First-principles data

Crystal & Space group & Case & Functional & Result \\
\hline
monoclinic ordered In0.5Al0.5S & #12 & - & SevenNet-0 (machine-learned potential) & volume 27.5 Å3/atom \\
monoclinic ZrS3 & #11 & Fe atom occupying a S lattice site (site 1 of 3), 2.78% Fe doping & SCAN+rVV10 & total spin moment per cell 2 μB; largest atomic spin magnetic moment 2.534 μB \\